Computed values

crystal, case, theory, result
isolated system of one neutral platinum atom and one neutral gold atom, "lowest electronic state found, spin-unrestricted", scalar-relativistic r2SCAN, net number of unpaired electrons at 0.5 Å 1; net number of unpaired electrons at 0.6 Å 1; net number of unpaired electrons at 0.7 Å 1; net number of unpaired electrons at 0.8 Å 1; net number of unpaired electrons at 0.9 Å 1; net number of unpaired electrons at 1 Å 1
an isolated pair of neutral Si and Pb atoms, "lowest electronic state found, spin-unrestricted", scalar-relativistic r2SCAN, net number of unpaired electrons at 0.25 Å 2; net number of unpaired electrons at 0.3 Å 0.00; net number of unpaired electrons at 0.35 Å 2; net number of unpaired electrons at 0.4 Å 2; net number of unpaired electrons at 0.45 Å 2; net number of unpaired electrons at 0.5 Å 2